Simulation summary

[TASK] ScAlCTe in Pna21: calculated TASK band gap indirectness (E_dir − E_g) = 0.00 eV
[TASK] rhombohedral HfSnO3 in R-3, #148: calculated TASK band gap indirectness (E_dir − E_g) = 0.82 eV
[TASK] orthorhombic Be5ZnAs2Se3 in Imm2, #44: calculated TASK band gap indirectness (E_dir − E_g) = 0.03 eV
[TASK] cubic LiRhO2: calculated TASK band gap indirectness (E_dir − E_g) = 0.00 eV
[TASK] orthorhombic MgZn2O3 in Immm, #71: calculated TASK band gap indirectness (E_dir − E_g) = 0.69 eV
[TASK] chalcopyrite NaPN2: calculated TASK band gap indirectness (E_dir − E_g) = 0.08 eV
[TASK] tetragonal Mg3As2 in P42/nmc, #137: calculated TASK band gap indirectness (E_dir − E_g) = 0.00 eV
[TASK] orthorhombic Cu2MgSiSe4 in Pmn21, #31: calculated TASK band gap indirectness (E_dir − E_g) = 0.00 eV
[TASK] orthorhombic GaAsO4 in Cmmm, #65: calculated TASK band gap indirectness (E_dir − E_g) = 0.00 eV
[TASK] hexagonal W7Se6S8 in P-62c, #190: calculated TASK band gap indirectness (E_dir − E_g) = 0.23 eV
[TASK] Cd3In2Si2P4S4 in P-4: calculated TASK band gap indirectness (E_dir − E_g) = 0.00 eV
[TASK] monoclinic InS in C2/m, #12: calculated TASK band gap indirectness (E_dir − E_g) = 0.00 eV